When the aqueous cleavage of the Si-O bond of C8H24O4Si4 (SMILES C[Si]1(C)O[Si](C)(C)O[Si:1](C)(C)[O:2][Si](C)(C)O1, between its mapped atoms) by OH⁻ (3 further explicit waters, etchant at 1 mol/L, associative path) is calculated with ωB97M-V/SMD//B3LYP-D4 (remark: this method missed its lab check), the gas-phase electronic contribution to the activation free energy at 25 °C is -55.0 kJ/mol, the continuum solvation contribution to ΔG‡ at 25 °C is 58.5 kJ/mol, the ΔZPVE term in ΔG‡ (25 °C) is 17.0 kJ/mol, the thermal enthalpy term ΔH‡_therm of the Gibbs energy of activation at 25 °C is -4.3 kJ/mol and the −TΔ‡S (25 °C) is 66.8 kJ/mol.

We ran ωB97M-V/SMD//B3LYP-D4 on the splitting of YCl₂(H₂O)-OY(OH)₂(H₂O) (Y₂O₃ model cluster) at the Y–O bond by H₂O₂ (its O–O bond remaining unbroken) under aqueous conditions (3 further explicit waters, etchant at 1 mol/L, a path on which the metal first binds the new group) (remark: this method missed its lab check; the metal has fewer neighbors than in many solids, so may react far more easily than its film; the metal may hold too few waters; ωB97M-V's barriers on metals are below measured ones; forms with a further bridge, which can be much lower, were left out) and found that its gas-phase electronic contribution to the activation free energy at 25 °C is -4.5 kJ/mol, its continuum solvation contribution to ΔG‡ at 25 °C is 57.5 kJ/mol, its ΔZPVE term in ΔG‡ (25 °C) is -9.1 kJ/mol, its thermal enthalpy term ΔH‡_therm of the Gibbs energy of activation at 25 °C is 0.0 kJ/mol and its −TΔ‡S (25 °C) is -1.2 kJ/mol.

When the oxidative attack of HO₂⁻ on the Si–Si bond of the SiH₂(OH)–SiH₃ cluster model of Si in water (3 further explicit waters, etchant at 1 mol/L, multistep oxidation) is calculated with ωB97M-V/SMD//B3LYP-D4 (remark: this method missed its lab check), the gas-phase electronic contribution to the activation free energy at 25 °C is 3.7 kJ/mol, the continuum solvation contribution to ΔG‡ at 25 °C is 20.4 kJ/mol, the ΔZPVE term in ΔG‡ (25 °C) is -1.5 kJ/mol, the thermal enthalpy term ΔH‡_therm of the Gibbs energy of activation at 25 °C is -2.8 kJ/mol and the −TΔ‡S (25 °C) is 7.9 kJ/mol.

When Zr–N bond cleavage in Zr(OH)₃-NHZr(OH)₃ (a cluster model of an oxidized zirconium nitride surface) by H₃PO₄ in aqueous solution (3 further explicit waters, etchant at 1 mol/L, a path on which the metal first binds the new group) is calculated with ωB97M-V/SMD//B3LYP-D4 (remark: this method missed its lab check; rough, as its top isn't a saddle; the metal has fewer neighbors than in many solids, so may react far more easily than its film; the metal may hold too few waters; ωB97M-V's barriers on metals are below measured ones; forms with a further bridge, which can be much lower, were left out), the gas-phase electronic contribution to the activation free energy at 25 °C is 102.2 kJ/mol, the continuum solvation contribution to ΔG‡ at 25 °C is -37.7 kJ/mol, the ΔZPVE term in ΔG‡ (25 °C) is -5.6 kJ/mol, the thermal enthalpy term ΔH‡_therm of the Gibbs energy of activation at 25 °C is -1.7 kJ/mol and the −TΔ‡S (25 °C) is 4.8 kJ/mol.

We ran ωB97M-V/SMD//B3LYP-D4 on the cleavage of the Si–O bond by HCl in water for the Si(OH)₃-OSi(OH)₃ cluster model of SiO₂ (3 further explicit waters, etchant at 1 mol/L, its parts already together, associative path) (remark: this method missed its lab check) and found that its gas-phase electronic contribution to the activation free energy at 25 °C is 96.5 kJ/mol, its continuum solvation contribution to ΔG‡ at 25 °C is -13.7 kJ/mol, its ΔZPVE term in ΔG‡ (25 °C) is -2.4 kJ/mol, its thermal enthalpy term ΔH‡_therm of the Gibbs energy of activation at 25 °C is 1.2 kJ/mol and its −TΔ‡S (25 °C) is -2.0 kJ/mol.

We ran ωB97M-V/SMD//B3LYP-D4 on Si-O bond breaking by H₂F₃⁻(aq) in SiO₂ modeled as a Si(OH)₂F-OSi(OH)₃ cluster (3 further explicit waters, etchant at 1 mol/L, associative path) (remark: this method missed its lab check) and found that its gas-phase electronic contribution to the activation free energy at 25 °C is 3.4 kJ/mol, its continuum solvation contribution to ΔG‡ at 25 °C is 18.5 kJ/mol, its ΔZPVE term in ΔG‡ (25 °C) is 0.7 kJ/mol, its thermal enthalpy term ΔH‡_therm of the Gibbs energy of activation at 25 °C is 0.2 kJ/mol and its −TΔ‡S (25 °C) is -1.3 kJ/mol.

We ran ωB97M-V/SMD//B3LYP-D4 on the aqueous cleavage of the Si-O bond of Si(OH)2F-OSiH3 (a cluster model of SiO2) by H2F3⁻ (3 further explicit waters, etchant at 1 mol/L, associative path) (remark: this method missed its lab check) and found that its gas-phase electronic contribution to the activation free energy at 25 °C is -85.0 kJ/mol, its continuum solvation contribution to ΔG‡ at 25 °C is 39.5 kJ/mol, its ΔZPVE term in ΔG‡ (25 °C) is 15.7 kJ/mol, its thermal enthalpy term ΔH‡_therm of the Gibbs energy of activation at 25 °C is -4.5 kJ/mol and its −TΔ‡S (25 °C) is 66.1 kJ/mol.

We ran ωB97M-V/SMD//B3LYP-D4 on the aqueous cleavage of the Hf-O bond of Hf(OH)3-OY(OH)2(H2O) (a cluster model of doped or mixed HfO2) by OH⁻ (3 further explicit waters, etchant at 1 mol/L, hydrolysis) (remark: this method missed its lab check; the metal has fewer neighbors than in many solids, so may react far more easily than its film; the metal may hold too few waters; ωB97M-V's barriers on metals are below measured ones; forms with a further bridge, which can be much lower, were left out) and found that its gas-phase electronic contribution to the activation free energy at 25 °C is 84.2 kJ/mol, its continuum solvation contribution to ΔG‡ at 25 °C is -29.2 kJ/mol, its ΔZPVE term in ΔG‡ (25 °C) is 3.6 kJ/mol, its thermal enthalpy term ΔH‡_therm of the Gibbs energy of activation at 25 °C is -4.4 kJ/mol and its −TΔ‡S (25 °C) is 9.3 kJ/mol.